Calculated properties

sodium calcium nickel hydride NaCaNiH6 (F-43m) by DFT-r2SCAN => mass that the first step gives off as H2 1.58 %